First-principles data

Formula; Symmetry; Case; Functional; Remark; Result
B1 indium phosphide; -; -; GGA-PBEsol; -; "D(E) averaged from about 0.2 eV below to about 0.2 eV above EF 0.525 states/eV per atom; average band velocity magnitude at EF 7.479 10⁵ m/s"
L12 Au₃Cu (111) surface; -; film 6.9 angstroms in thickness; GGA-PBEsol; doubtful; D(E) averaged from about 0.2 eV below to about 0.2 eV above EF 0.432 states/eV per atom
Mo2Cr; I4/mmm; (110) surface, 4.3 Å film; WC; doubtful; D(E) averaged from about 0.2 eV below to about 0.2 eV above EF 1.126 states/eV per atom
hexagonal BeZrB; P6̄m2; -; DFT-LDA; -; "D(E) averaged from about 0.2 eV below to about 0.2 eV above EF 0.391 states/eV per atom; average band velocity magnitude at EF 5.629 10⁵ m/s"
tetragonal TiIrO₄ (100) surface; I4̄m2; film 7.7 angstroms in thickness; GGA-PBEsol; -; D(E) averaged from about 0.2 eV below to about 0.2 eV above EF 0.349 states/eV per atom
In; I4/mmm; (110) surface, 13.5 Å film; GGA-PBEsol; -; D(E) averaged from about 0.2 eV below to about 0.2 eV above EF 0.506 states/eV per atom
cubic VN (vanadium nitride); F4̄3m; (110) surface plane, film 4.6 angstroms in thickness; GGA-PBEsol; -; D(E) averaged from about 0.2 eV below to about 0.2 eV above EF 0.910 states/eV per atom
pyrite-type nickel diarsenide (001) surface; -; film 8.7 angstroms in thickness; r²SCAN; -; D(E) averaged from about 0.2 eV below to about 0.2 eV above EF 0.352 states/eV per atom
tetragonal Ti₂ZrCN₂ (110) surface; I4mm; film 6.6 angstroms in thickness; GGA-PBEsol; -; D(E) averaged from about 0.2 eV below to about 0.2 eV above EF 0.287 states/eV per atom
Ru; -; (0001) film, about 9 Å thick, with Rh for the outermost Ru; GGA-PBEsol; -; D(E) averaged from about 0.2 eV below to about 0.2 eV above EF 1.203 states/eV per atom
MnP-type platinum silicide (001) surface; -; film 8.9 angstroms in thickness; GGA-PBEsol; -; D(E) averaged from about 0.2 eV below to about 0.2 eV above EF 0.433 states/eV per atom
MnP-type nickel germanide (100) surface; -; film 8.0 angstroms in thickness; DFT-LDA; -; D(E) averaged from about 0.2 eV below to about 0.2 eV above EF 0.529 states/eV per atom